Task: estimate the PBE0 result for Sr incorporated on the Zr sublattice paired with a vacant O site in monoclinic ZrO2 (P2_1/c, #14) (remark: the host may rearrange around Sr_Zr–v_O(+2)).
Answer: (+2/0) level relative to the valence band maximum 1.28 eV

Q: What does DFT-r2SCAN give for interstitial Zn diffusion in zinc-blende GaAs (neutral)?
A: The migration barrier in all three dimensions is 1.27 eV.

Q: What does r²SCAN+rVV10 with HSE06 band edges give for H at an interstitial site in InGaAlSb3 (Imm2, #44) (at the defect's most favorable μ limit)?
A: The defect formation energy E^f for a mid-gap Fermi level is 1.79 eV.

Q: What does DD-RSH-CAM give for a vacant P site in Sr2GaSiP (P2_1/m, #11) (remark: further charges may be stable)?
A: The (+1/0) level relative to the valence band maximum is 0.41 eV and the (+1/0) level's depth below the conduction band minimum is 0.01 eV.

Task: estimate the CCSD(T) embedded in RPA+ result for interstitial Au diffusion in zinc-blende AlAs (+1 charge state) (remark: The region's orbitals weren't clearly set apart from the rest in both structures, so the two regions may not be alike).
Answer: migration barrier in all three dimensions 0.32 eV

Q: What does r²SCAN+rVV10 with HSE06 band edges give for P on S's site in β-GeS2 (P21/c) (site 4e at 0.07 0.17 0.6, in the growth that favours it most)?
A: The defect formation energy E^f for a mid-gap Fermi level is 1.30 eV.

Q: What does r²SCAN on a learned potential's paths give for Sr diffusion via vacancies in Sr2Ga3Si (Fmmm, #69) (path: the easiest)?
A: The migration energy barrier is 1.44 eV.

Task: estimate the r²SCAN+rVV10 with HSE06 band edges result for Br incorporated on the S sublattice in Ba3ThSe5S2 (Imm2, #44) (at the defect's most favorable μ limit).
Answer: defect formation energy E^f for a mid-gap Fermi level 0.58 eV

Task: estimate the DFT-HSE06 result for Y incorporated on the Hf sublattice paired with Y incorporated on the Hf sublattice in HfO2 (Pca2_1, #29) (remark: the host may rearrange around Y_Hf–Y_Hf(+2); shallow levels aren't counted).
Answer: highest stable charge state 2 e

Q: What does DFT-HSE06 give for La on Al's site next to La on Al's site in α-Al2O3 (R-3c)?
A: The pairing energy (positive if bound) for Fermi energy at the valence band edge is -0.46 eV, the pairing energy (positive if bound) for Fermi energy at mid-gap is 0.22 eV, the pairing energy (positive if bound) for Fermi energy at the conduction band edge is 0.29 eV and the pairing energy (positive if bound) for neutral pair from neutral constituents is 0.22 eV.

Q: What does PBE0 give for C incorporated on the O sublattice paired with Hf incorporated on the Si sublattice in quartz (SiO2) (P3_221, #154) (remark: C_O–Hf_Si(+2) may not be converged; the host may rearrange around C_O–Hf_Si(+2))?
A: The pairing energy (positive if bound) for C_O⁺² + Hf_Si⁰ ⇌ (C_O-Hf_Si)⁺² is 1.14 eV.

Q: What does r²SCAN with HSE06 band edges give for H at an interstitial site in LiSbF6 (R-3, #148) (at the defect's most favorable μ limit)?
A: The formation energy (charge +1, Fermi level at VBM) is -3.70 eV, the formation energy (charge 0, Fermi level at VBM) is 2.18 eV and the formation energy (charge -1, Fermi level at VBM) is 8.51 eV.

Q: What does DFT-HSE06 give for La incorporated on the Sr sublattice in ordered Sr0.75Ca0.25O (Cmmm, #65) (4f site at (0.25, 0.25, 0.5))?
A: The (+1/0) level relative to the valence band maximum is 4.79 eV and the (+1/0) level's depth below the conduction band minimum is 0.02 eV.

Task: estimate the r²SCAN+rVV10 result for the (001) YSc2Te4 surface (C2/m, #12) (top layer half a layer of Sc, then Te).
Answer: mean surface excess energy per unit area 0.96 J m-2 and mean tensile surface stress τ (in-plane average) -0.3 N/m

Task: estimate the r²SCAN with HSE06 band edges result for F on O's site in CaTa2O(P4O13)(P2O7) (C2/m) (site 4i at 0.28 0 0.46) (remark: further charges may be stable; Its formation energy is below zero at every Fermi level, so either the crystal takes up this defect in bulk, or a competing phase that would limit it isn't listed).
Answer: (+1/0) level relative to the valence band maximum 3.80 eV and (+1/0) level's depth below the conduction band minimum 1.01 eV

Q: What does r²SCAN with HSE06 band edges give for Al incorporated on the Si sublattice in Zr3SiO8 (I-42m, #121) (at the defect's most favorable μ limit)?
A: The defect formation energy E^f for a mid-gap Fermi level is -0.42 eV.

Q: What does DFT-r2SCAN give for the (100) Ag2Cu(NO3)4 surface (P-1, #2) (top layer half a layer of O, then NO (out of NO3) and O and, on the other side, top layer 2 O (out of NO3), then NO, half a layer of O and N)?
A: The mean surface excess energy per unit area is 0.20 J m-2 and the mean tensile surface stress τ (in-plane average) is 0.3 N/m.

Q: What does r²SCAN+rVV10 give for Nb2NiS6 (C2/m, #12)?
A: The theoretical single-layer band gap is 0.00 eV.

Task: estimate the r²SCAN with HSE06 band edges result for N on O's site in α-Ga2O3 (R-3c).
Answer: zero-phonon line for hole capture in charge state -1 2.32 eV, structural relaxation energy after a defect of charge -1 captures a hole 1.06 eV, ⟨ħω⟩ (h⁺ capture, initial q = -1) 52 meV, lower limit on the Huang–Rhys factor for hole capture by a center of charge -1 20.4, classical hole capture barrier from the configuration coordinate diagram (initial charge -1) 0.37 eV and emission maximum assuming radiative hole capture by a center of charge -1 1.26 eV

Task: estimate the r²SCAN with HSE06 band edges result for N incorporated on the O sublattice in Mg3Nb6O11 (P-3m1, #164) (3f site at (0.5, 0, 0.5), at the chemical potential limit giving the lowest defect formation energy) (remark: further charges may be stable).
Answer: formation energy (charge -1, Fermi level at VBM) 1.30 eV

Task: estimate the r²SCAN with HSE06 band edges result for a vacant O site in LaSiBO5 (P3_1, #144) (3a position (-0.05, 0.95, 0.45), optimal growth conditions for forming this defect) (remark: further charges may be stable).
Answer: defect formation energy E^f for a mid-gap Fermi level 0.90 eV

Q: What does DFT-r2SCAN give for the (110) surface of Cu2MnSiSe4 (Pmn21) (ending in MnSe over CuSe)?
A: The surface formation energy is 0.3 J m-2.

Task: estimate the DFT-r2SCAN result for PuRh3B2 (P6/mmm, #191).
Answer: magnetic moment per atom 0.0 μ_B/atom

Task: estimate the DFT-r2SCAN result for migration of the Nb_Ir–Vac_Ir pair in fcc Ir (Fm-3m, #225).
Answer: energy barrier for three-dimensional migration 2.61 eV, max. E_TS over solute jumps 2.20 eV, diffusivity activation energy E_A 4.31 eV, vacancy formation energy E_f 1.58 eV and solute-vacancy binding energy (positive = attractive) -0.12 eV